SrV2Al9 [P6/mmm] by r2SCAN -> mass per unit volume 3.499 g cm⁻³, mean NN distance 2.675 angstrom, length of lattice vector a 9.013 angstrom, cell parameter along the c axis 2.917 angstrom, average distance from the V site to its 9 nearest neighbors 2.664 angstrom
C2H3P [Cmc2_1] by HSE06+D3 -> mass per unit volume 1.117 g cm⁻³, mean NN distance 1.227 angstrom, cell parameter along the c axis 9.119 angstrom, average distance from the P site to the atoms in its nearest-neighbour shell 1.538 angstrom
Al5P2Bi3 [Imm2] by r2SCAN -> mass per unit volume 5.110 g cm⁻³, mean NN distance 2.510 angstrom, length of lattice vector a 4.225 angstrom, b lattice parameter 21.36 angstrom, cell parameter along the c axis 5.931 angstrom, average distance from the Bi site to its 4 nearest neighbors 2.709 angstrom
NpI3 (neptunium triiodide) [P6_3/m] by PBEsol -> mass per unit volume 7.157 g cm⁻³, mean NN distance 3.206 angstrom, length of lattice vector a 8.548 angstrom, cell parameter along the c axis 4.530 angstrom, average distance from the I site to its 3 nearest neighbors 3.262 angstrom; vs observed: NpI3 (orthorhombic, Cmcm): density 6.82 g/cm³
FeTl3 [P4_2/mnm] by r2SCAN -> mass per unit volume 11.11 g cm⁻³, mean NN distance 2.752 angstrom, length of lattice vector a 7.069 angstrom, cell parameter along the c axis 8.008 angstrom, average distance from the Tl site to the atoms in its nearest-neighbour shell 2.872 angstrom
MnFe2Ni2Ir7 [Cmm2] by PBEsol -> mass per unit volume 17.60 g cm⁻³, mean NN distance 2.552 angstrom, length of lattice vector a 5.277 angstrom, b lattice parameter 15.71 angstrom, cell parameter along the c axis 7.418 angstrom, average distance from the Mn site to its 12 nearest neighbors 2.638 angstrom
NbMoSnC [P-3m1] by r2SCAN -> mass per unit volume 8.672 g cm⁻³, mean NN distance 2.352 angstrom, length of lattice vector a 3.219 angstrom, cell parameter along the c axis 13.64 angstrom, average distance from the Sn site to its 12 nearest neighbors 3.085 angstrom
BaSb [P63/mmc] by r2SCAN -> mass per unit volume 5.014 g cm⁻³, mean NN distance 3.439 angstrom, length of lattice vector a 5.470 angstrom, cell parameter along the c axis 6.623 angstrom, average distance from the Sb site to its 8 nearest neighbors 3.502 angstrom
Zn6LaSc [P4/mmm] by r2SCAN -> mass per unit volume 6.656 g cm⁻³, mean NN distance 2.808 angstrom, length of lattice vector a 4.651 angstrom, cell parameter along the c axis 6.645 angstrom, average distance from the Zn site to the atoms in its nearest-neighbour shell 3.030 angstrom
Ta5WNb6 [Immm] by r2SCAN -> mass per unit volume 12.78 g cm⁻³, mean NN distance 2.827 angstrom, length of lattice vector a 4.644 angstrom, b lattice parameter 6.594 angstrom, cell parameter along the c axis 13.97 angstrom, average distance from the Nb site to its 8 nearest neighbors 2.851 angstrom
La2OsIrSi4 [Amm2] by PBEsol -> mass per unit volume 8.590 g cm⁻³, mean NN distance 2.580 angstrom, length of lattice vector a 4.118 angstrom, b lattice parameter 4.232 angstrom, cell parameter along the c axis 17.14 angstrom, average distance from the Ir site to its 4 nearest neighbors 2.395 angstrom
MoTlO4 [Cmmm] by r2SCAN -> mass per unit volume 7.832 g cm⁻³, mean NN distance 1.990 angstrom, length of lattice vector a 6.869 angstrom, b lattice parameter 6.922 angstrom, cell parameter along the c axis 3.249 angstrom, average distance from the Tl site to its 6 nearest neighbors 2.244 angstrom
Hf4SnC3 [P6_3/mmc] by r2SCAN -> mass per unit volume 12.15 g cm⁻³, mean NN distance 2.360 angstrom, length of lattice vector a 3.314 angstrom, cell parameter along the c axis 24.96 angstrom, average distance from the Sn site to its 12 nearest neighbors 3.189 angstrom
MnCo [Pm-3m], [001] axis strained uniaxially by +4.5% by PBEsol -> mass per unit volume 8.408 g cm⁻³, mean NN distance 2.446 angstrom, shortest Co nearest-neighbour distance 2.446 angstrom, longest Co–X distance (X = first-shell neighbor) 2.446 angstrom, average Poisson strain -1.452 %
MoCo3 [R-3m] by r2SCAN -> mass per unit volume 9.994 g cm⁻³, mean NN distance 2.477 angstrom, length of lattice vector a 5.047 angstrom, cell parameter along the c axis 18.49 angstrom, average distance from the Mo site to its 12 nearest neighbors 2.530 angstrom
Sb2Ga2NAs3 [P3m1] by r2SCAN -> mass per unit volume 5.114 g cm⁻³, mean NN distance 2.424 angstrom, length of lattice vector a 3.666 angstrom, cell parameter along the c axis 17.34 angstrom, average distance from the Sb site to the atoms in its nearest-neighbour shell 2.835 angstrom
CsSbH [C2/m] by r2SCAN -> mass per unit volume 3.992 g cm⁻³, mean NN distance 2.226 angstrom, length of lattice vector a 13.26 angstrom, b lattice parameter 6.002 angstrom, cell parameter along the c axis 5.345 angstrom, lattice angle β of the conventional cell 91.03 deg
NaRuFeP2 [F222], F222 ordered phase by r2SCAN -> mass per unit volume 5.547 g cm⁻³, mean NN distance 2.374 angstrom, length of lattice vector a 5.514 angstrom, b lattice parameter 9.493 angstrom, cell parameter along the c axis 16.60 angstrom
HgAl4P4Te [R3m] by r2SCAN -> mass per unit volume 4.078 g cm⁻³, mean NN distance 2.413 angstrom, length of lattice vector a 3.961 angstrom, cell parameter along the c axis 50.36 angstrom, average distance from the Al site to its 4 nearest neighbors 2.412 angstrom
Ge2HCl5 [P2_1/c] by HSE06+D3 -> mass per unit volume 2.282 g cm⁻³, mean NN distance 1.978 angstrom, length of lattice vector a 7.545 angstrom, b lattice parameter 12.84 angstrom, cell parameter along the c axis 10.17 angstrom, lattice angle β of the conventional cell 107.2 deg
Cu3AsS4 [P-43m], (001)-plane biaxial strain: -0.8% by r2SCAN -> mass per unit volume 4.526 g cm⁻³, mean NN distance 2.268 angstrom, shortest As nearest-neighbour distance 2.293 angstrom, longest As–X distance (X = first-shell neighbor) 2.293 angstrom, strain component in the direction normal to (001) 0.987 %; vs observed: unstrained Cu3AsS4 (enargite, Pmn21): density 4.5 g/cm³ (specific gravity)
MoCu3 [Pmmn] by PBEsol -> mass per unit volume 9.566 g cm⁻³, mean NN distance 2.518 angstrom, length of lattice vector a 4.185 angstrom, b lattice parameter 5.404 angstrom, cell parameter along the c axis 4.399 angstrom, average distance from the Mo site to its 12 nearest neighbors 2.611 angstrom
β-cobalt by PBEsol -> mass per unit volume 9.416 g cm⁻³, mean NN distance 2.450 angstrom, length of lattice vector a 3.464 angstrom, average distance from the Co site to its 12 nearest neighbors 2.450 angstrom; vs observed: density 8.8 g/cm³ (fcc, 298 K), a = 3.544 Å (γ (β), face-centered cubic)
Ni4Cu3Ag2 [Imm2] by PBEsol -> mass per unit volume 9.812 g cm⁻³, mean NN distance 2.491 angstrom, length of lattice vector a 3.555 angstrom, b lattice parameter 7.837 angstrom, cell parameter along the c axis 7.790 angstrom, average distance from the Ni site to its 12 nearest neighbors 2.574 angstrom
TlInCdGeTe4 [I222] by r2SCAN -> mass per unit volume 6.491 g cm⁻³, mean NN distance 2.881 angstrom, length of lattice vector a 7.129 angstrom, b lattice parameter 8.462 angstrom, cell parameter along the c axis 8.605 angstrom, average distance from the Te site to its 2 nearest neighbors 2.743 angstrom
BaNi2Ga5 [Immm] by r2SCAN -> mass per unit volume 6.896 g cm⁻³, mean NN distance 2.500 angstrom, length of lattice vector a 4.077 angstrom, b lattice parameter 6.983 angstrom, cell parameter along the c axis 10.21 angstrom, average distance from the Ni site to its 7 nearest neighbors 2.446 angstrom
CuCdZn5O7 [R3m] by PBEsol -> mass per unit volume 5.936 g cm⁻³, mean NN distance 1.983 angstrom, length of lattice vector a 3.245 angstrom, cell parameter along the c axis 56.59 angstrom, average distance from the Cu site to its 4 nearest neighbors 1.956 angstrom
Cr6FeNi5 [Immm] by PBEsol -> mass per unit volume 8.077 g cm⁻³, mean NN distance 2.437 angstrom, length of lattice vector a 4.012 angstrom, b lattice parameter 5.627 angstrom, cell parameter along the c axis 12.05 angstrom, average distance from the Ni site to its 8 nearest neighbors 2.452 angstrom
Sc3Tl [Pm-3m] by PBEsol -> mass per unit volume 6.328 g cm⁻³, mean NN distance 3.157 angstrom, length of lattice vector a 4.465 angstrom, average distance from the Tl site to its 12 nearest neighbors 3.157 angstrom
CNb2 [P-3m1] by r2SCAN -> mass per unit volume 7.761 g cm⁻³, mean NN distance 2.197 angstrom, length of lattice vector a 3.132 angstrom, cell parameter along the c axis 4.981 angstrom, average distance from the Nb site to its 3 nearest neighbors 2.197 angstrom; vs observed: density 7.85 g/cm³ (Mo2C type, x-ray), a = 3.128, c = 4.974 Å (Mo2C type, pseudohexagonal)
AlGaS3 [R3m] by HSE06+D3 -> mass per unit volume 3.446 g cm⁻³, mean NN distance 2.360 angstrom, length of lattice vector a 3.489 angstrom, cell parameter along the c axis 26.46 angstrom, average distance from the Al site to its 6 nearest neighbors 2.444 angstrom
NiV2S4 [C2/m] by PBEsol -> mass per unit volume 4.880 g cm⁻³, mean NN distance 2.296 angstrom, length of lattice vector a 11.94 angstrom, b lattice parameter 3.176 angstrom, cell parameter along the c axis 5.757 angstrom, lattice angle β of the conventional cell 115.8 deg